Simulation summary

compound, system, functional, remark, result
"one F atom on free-standing monolayer 1H-WSe2 with two Se vacancies, one in each face and as close as they can be", at the transition state for passing through, r²SCAN+rVV10, bonds of the sheet break open, "calculated electronic bandgap at the Gamma point (periodic sheet, 79 atoms) 0.28 eV"
lone Si atom on freestanding monolayer h-BN hosting a 21.8° tilt boundary of 5–7 rings with homonuclear B–B bonds, "the relaxed defect's two sides differ, and one is called the upper, where it lands from above", HSE06-D3(BJ) on r²SCAN+rVV10 geometries, the gap may be that of the cell's other boundary, "calculated electronic bandgap at the Gamma point (periodic sheet, 96 atoms) 2.37 eV"